We ran r2SCAN+rVV10 shifted to the HSE06 gap on orthorhombic YO(NO3) (Aem2, orthorhombic) and found that its photon energy at which the direct absorption coefficient reaches 10 μm⁻¹ is 6.23 eV.

When orthorhombic CrSBr (Pmmn, orthorhombic) is calculated with r2SCAN+rVV10 shifted to the HSE06 gap, the photon energy at which the direct absorption coefficient reaches 10 μm⁻¹ is 2.29 eV and the α at 589 nm (direct transitions only) is 8.4 per μm.

We ran r2SCAN+rVV10 shifted to the HSE06 gap on monoclinic Tl2TcBr2F4 (C2/m, monoclinic) and found that its photon energy at which the direct absorption coefficient reaches 10 μm⁻¹ is 3.94 eV.

We ran r2SCAN+rVV10 shifted to the HSE06 gap on triclinic C26H28O2S4 (P-1, triclinic) and found that its photon energy at which the direct absorption coefficient reaches 10 μm⁻¹ is 1.06 eV.